Computed values

Experiment gives MnCo2Si (full-Heusler, Fm-3m) a band gap of 0 eV (metallic, no gap). According to r²SCAN+DMFT at 600 K with a fixed double counting, paramagnetic, MnCo2Si (P4/mmm, no. 123) (double counting: fixed, bands: r2scan, kelvin: 600) has a DMFT gap in the paramagnetic phase of 0.0 eV, a largest screened local moment along one axis from paramagnetic DMFT of 3.20 μ_B and a largest instantaneous local magnetic moment along one axis from DMFT of 3.42 μ_B.
According to HSE06, Mg3Ba2H10 (C2/m, no. 12) has a theoretical bandgap of 4.0 eV.
According to AFQMC on cohesion (against r²SCAN), FeSi-type OsSi (P213) has a cohesive energy correction ΔE_coh from AFQMC of 0.36 eV/atom.
According to r²SCAN, PaTlO3 (Fd-3m, no. 227) has a V/N of 19 A^3/atom.
According to r²SCAN, Mn2Ge (P6_3/mmc, no. 194) has a V/N of 15 A^3/atom.
At the r²SCAN+rVV10 level, KMgAs (P4/nmm) shows an E_form of -0.9 eV/atom.
At the r²SCAN level, CaAs2 (Pna2_1, no. 33) shows a density ρ of 3.47 g cm⁻³, a formation energy with respect to competing phases of 148 meV per atom and an E_coh per atom of 3.34 eV/atom.
According to r²SCAN, fct PtCo has a magnetic polarization (J = μ_0M) from r2SCAN of 1.07 T, an anisotropy field μ0H_A (self-consistent r2SCAN) of 9.4 T, a theoretical maximum BH product from self-consistent r2SCAN calculations of 227 kJ/m³ and a dimensionless magnetic hardness calculated self-consistently with r²SCAN of 2.10.
At the r²SCAN level, HgMgTe2(01-15) (R3m, no. 160) (remark: may be polar) shows a specific surface energy of 0.3 J/m^2.
According to r²SCAN, the (210) surface of ZrNbP (Pnma) has a specific surface energy of 2.0 J/m^2.
According to r²SCAN, Ga2ZnCo3 (P6/mmm, no. 191) has a theoretical bandgap of 0.0 eV.
At the r²SCAN level, NiMg3La (P2_1/m, no. 11) shows a total magnetic moment per atom of 0.0 μB/atom.
At the r²SCAN level, ZnCaOS(21-30) (P6_3mc, no. 186) shows a specific surface energy of 0.8 J/m^2.
According to r²SCAN, δ-Ni2Al3 (P-3m1) has a total magnetic moment per atom of 0.0 μB/atom.
At the HSE06 with spin-orbit coupling level, AuPdO2 (C2/m, no. 12) shows a theoretical bandgap of 0.5 eV.
According to r²SCAN, SrB4O7(010) (Pmn2_1, no. 31) has an ionization energy of 6.3 eV.
According to PBEsol, Al2Ir3Ti3 (R3m, no. 160) has a K_0 of 210 GPa.
According to r²SCAN+rVV10, Ag2MgSiSe4 (I-42m) has an E_form of -0.6 eV/atom.
At the HISS level, kesterite SnBeCu2Se4 shows a theoretical electronic band gap at the HISS level of 1.61 eV and a theoretical difference between the lowest direct and fundamental band gaps (E_dir − E_g) in HISS of 0.00 eV.
According to HSE06, CuK2P (Cmcm, no. 63) has a theoretical direct gap E_g^dir of 1.99 eV.
According to r²SCAN+U, Gd2NiS2O14Te2 (P-1, no. 2) has a V/N of 14 A^3/atom.
According to r²SCAN, AlCaLiN2 (P2_1/c, no. 14) has a K_0 of 118 GPa.
At the r²SCAN level, Fe2CaSi2 (I4/mmm, no. 139) shows a total magnetic moment per atom of 0.0 μB/atom.
At the r²SCAN level, FeMn2Si(110) (F-43m, no. 216) shows a WF of 4.7 eV.